Computed values

When Tc at the Al position in corundum (Al₂O₃) (charge +1, spin 3/2, about C3 symmetry, nucleus: Al with 6 O at 1.82 to 2.05 Å, 2.72 Å from the atom with the most spin) is calculated with hybrid DFT (HSE06), the quadrupole coupling constant CQ(²⁷Al) is 6.14 MHz, the ηQ is 0.00, the local spin population from Voronoi analysis is 0.002 electrons and the p-projected spin magnetization within the atom's PAW sphere is -0.001 electrons.